Calculated properties

4H-SiC, P–vacancy complex (P_C–V_C), 4H, charge state 0, S = 1/2, hexagonal and quasi-cubic C sites, approximately Cs symmetry / PBEsol on HSE06 geometries (remark: this charge is never the stable one) / sum of C atomic spin populations 0.34 electrons / sum of P atomic spin populations 0.01 electrons / sum of Si atomic spin populations 0.65 electrons